First-principles data

F8 Pa1 Sc1 in #112 by HSE06 hybrid DFT => theoretical minimum direct band gap 6.19 eV